Computed values

Compound; Space group; Theory; Result
MgVO₂; C2/m; WC; magnetic moment 0.00 μB/atom
CsAgI2; P4/nmm; SevenNet-0 (machine-learned potential); "elastic constant C11 13.65 GPa; elastic constant C12 18.10 GPa; elastic constant C13 5.53 GPa; elastic constant C33 18.56 GPa; elastic constant C44 0.23 GPa"